Task: estimate the DFT (LDA) result for W$_3$Mo$_4$ in R3m.
Answer: electronic density of states near the Fermi level (within about 0.2 eV) 0.793 states/eV per atom